DFT results

With r²SCAN, we obtain for a Ga atom (neighbours O at 1.82, 1.83 and 1.88 Å; nearest metal In at 3.12 Å; 1.8 Å from the defect) with the most spin in its sphere at an O vacancy holding one H (charge 0; as H on metal; the missing O was bonded to 2 In and 1 Ga; nearest metals Ga at 1.8 Å, In at 2.2 Å, In at 2.4 Å, Ga at 3.3 Å and Zn at 3.3 Å) in underdense amorphous InGaZnO4 of density 4.75 g/cm³ (remark: a learned potential made the glass; it may ionize in a larger cell; this form is never the stable one in HSE06) a local s spin magnetization inside the PAW sphere of 0.111 electrons, a p contribution to the atom's net spin in its projector augmented-wave (PAW) sphere of 0.081 electrons and a d-projected spin population within the atomic PAW sphere of 0.004 electrons.